Computed values

compound & case & functional & q$_{ads}$ (Bader) [e] & Δφ on adsorption [eV] & largest harmonic frequency of the adsorbed species [1/cm] \\
\hline
N2H4 adsorbed on Rh(111) precovered with 2.0 CH2CHCH2 per nm² & 1.01 nm² cell & rev-vdW-DF2 & 0.18 & -0.25 & 3385 \\